DFT results

W4CoCuAl10 (space group P4/mmm, no. 123) by GGA-PBEsol -> formation energy -0.11 eV per atom
Ti4Mo4C3N5 (space group P3m1, no. 156), B replacing N (B_N) (site 3 of 5), 20% B doping by HSE12s -> average DOS within approximately ±0.4 eV of the Fermi level 0.468 states/eV per atom
Ga2AlPSb2 (space group I-4m2, no. 119), neutral Ga-on-Sb antisite defect (Ga_Sb), periodic cell with 30 atoms by HSE -> computed widest band gap in the vicinity of the Fermi level 0.338 eV, computed energy gap between occupied and unoccupied states 0.000 eV
Sr3Co2O4Cl2, (101) surface slab, about 8 Å thick, with manganese in place of the outermost cobalt by r²SCAN -> magnetic moment 0.64 Bohr magnetons per atom
Ti2Pd5 (space group C2/c, no. 15) by GGA-PBEsol -> average DOS within approximately ±0.4 eV of the Fermi level 0.724 states/eV per atom, Voigt–Reuss–Hill shear modulus 57.12 GPa, Hill-averaged Young's modulus 155.5 GPa, Poisson's ratio νH in the Hill approximation 0.362, polycrystalline longitudinal sound velocity 5.112 km s⁻¹, aggregate shear-wave velocity VS 2.380 km s⁻¹
HgSb2 (space group P-3m1, no. 164) by HSE -> average DOS within approximately ±0.4 eV of the Fermi level 0.291 states/eV per atom
Cs3Rb2I5 (space group C2/m, no. 12) by GW (G₀W₀@r²SCAN) -> computed smallest direct gap 6.062 eV
Mn5Si3-type Y5Si3 by AM05 -> average DOS within approximately ±0.4 eV of the Fermi level 0.683 states/eV per atom
LiMnPO4 (space group Cmcm, no. 63), neutral P vacancy (V_P), periodic cell with 28 atoms by DD-r²SCANH (remark: not the ground state) -> total spin moment ms of the cell 15 μB, maximum spin magnetic moment on a single atom 3.908 μB
CsRb2Ag3Bi2 (space group R-3m), Hg substituting for Ag, 1 in 12 by HSE (remark: doubtful: differences from other cells or methods may come from unequal k-meshes, smearings or other settings) -> energy of substitution 0.64 eV
(110) IrCu8 surface (space group I4/mmm, no. 139), 10.8 Å thick film by vdW-DF2 -> computed bandgap energy 0.00 eV
rhombohedral Bi2Te3 (space group R-3m, no. 166), Ru replacing Bi (Ru_Bi), substituted fraction x = 1/14 by rVV10 (remark: doubtful) -> energy of substitution 1.32 eV
La3GeN (space group C2/m, no. 12), neutral La vacancy (V_La) (13-fold site), periodic cell with 30 atoms by r²SCAN -> maximum host-atom displacement 0.984 Å
(001) Cs2VF4 surface (space group I4/mmm, no. 139), 7.3 Å thick film by HSE (remark: not the ground state) -> surface energy γ 0.07 J m⁻²
(001) TiTa2Ge6 surface (space group C222, no. 21), 20.2 Å thick film by SOGGA (remark: doubtful: it includes the strain energy of another functional's geometry) -> surface energy γ 2.32 J m⁻²
ZrS2Br2 (space group P-1, no. 2), 2D form, 4-layer stack by HSE06+D3(BJ) (remark: doubtful: the cell may not be fully relaxed) -> computed smallest direct gap 2.333 eV, hole effective mass (harmonic mean over directions) 2.388 m_0